When the point defect P(C) (next to 6 Zr) in Al4Zr3C6 in R-3m (16.7% P) is calculated with r2SCAN, the DOS near EF (about ±0.4 eV) is 0.183 states/eV per atom.
We ran PBE on a neutral Fe vacancy in Fe in I4/mmm (32-atom cell) and found that its DOS near EF (about ±0.4 eV) is 1.294 states/eV per atom, its spin polarization around the Fermi energy is 0.10 %, its net spin magnetisation per cell is 2.582 μB and its largest local spin magnetic moment μ_spin is 2.051 μB.
We ran r²SCAN+SOC on the neutral point defect V(B) (site 1 of 5) in ordered LuAl0.5Ga0.5B4 in Amm2 (24-atom cell) and found that its DOS near EF (about ±0.4 eV) is 0.175 states/eV per atom.
When TaPbSe2 in P-6m2 is calculated with MS2 (remark: doubtful), the DOS near EF (about ±0.4 eV) is 0.322 states/eV per atom.
We ran optB88-vdW on a neutral Li interstitial in α-SnO in P4/nmm (under -0.75% of biaxial strain in the (001) plane, 32-atom cell) and found that its DOS near EF (about ±0.4 eV) is 0.066 states/eV per atom.
We ran optB86b-vdW on the point defect Sb(Se) (site 1 of 4) in NbWMo2Se8 in Pmm2 (1 in 16) and found that its DOS near EF (about ±0.4 eV) is 0.300 states/eV per atom.
When Sn2Ge5Si in R3m is calculated with PBE, the DOS near EF (about ±0.4 eV) is 0.092 states/eV per atom.
We ran revPBE on InSn in P4/mmm and found that its DOS near EF (about ±0.4 eV) is 0.536 states/eV per atom.